{"formula": "Pca2_1 HfO2:Si (6.25% of cation sites) with the dopants placed in successive adjacent cation planes perpendicular to the polar phase's c axis", "case": "Hf30Si2O64 cell at its equilibrium lattice parameters", "xc": "GGA-PBEsol", "remark": "not checked against measurements", "average high-frequency dielectric constant ε∞": 5.01}